DFT results

crystal  symmetry  system  functional  remark  E_vac − E_VBM [eV]
lead tin sulfide (Pb2SnS3)  -  (100)-cut slab, ~8 Å thick ({110} of the parent cubic lattice)  HISS+SOC  -  5.09
Al4As4InP (010)  Cm  6.1 Å slab  PBEsol  -  5.35
barium copper oxide (BaCuO2)  P3121  (10-10) facet, 6.5 Å slab  PBEsol  -  2.75
LiCN4H2O  P-1  isolated sheet, layer count 1  HSE06+D3  -  6.43
Li3O4Sb (110)  P2/c  7.6 Å slab  PBEsol+D3(BJ)  -  4.67
indium aluminum sulfide (InAlS2)  C2/m  (110) facet, 15.2 Å slab  r2SCAN  -  5.04
ReSTe  P-1  isolated sheet, layer count 1  r²SCAN+D3(BJ)  -  5.21
CFFrO3Pb (11-20)  P-6m2  5.4 Å slab  r2SCAN  -  5.46
InGeO3  P-31m  (10-10) surface, 13.9 Å film  r2SCAN  -  5.78
strontium calcium magnesium phosphide (SrCaMgP2)  -  (110)-cut slab, thickness: approx. 8 Å, indexing: ordered cell, substitution: Cd for outermost Ca  r2SCAN  -  3.93
yttrium palladium arsenide (YPdAs)  P63mc  (11-20) facet, 6.4 Å slab  TASK  -  3.79
baryte (BaO4S)  -  (100) facet, 13.3 Å slab  vdW-DF3-opt1  -  5.35
calcium tin oxide (CaSnO3)  -  (110)-cut slab, thickness: approx. 12 Å, indexing: ordered cell, substitution: Ba for outermost Ca  HSE06  doubtful: the cells may differ in a second way, such as a distortion that only some of them made, so their differences needn't come from the stated change  5.38
Ge2S2Se8Sn3  Cm  isolated sheet, layer count 1  LDA  doubtful  6.04
CaFHO (100)  Pmn21  10.6 Å slab  r²SCAN+rVV10  -  6.06
GeK2MgSe4 (100)  I-42m  11.9 Å slab  PBEsol+D3(BJ)  -  5.77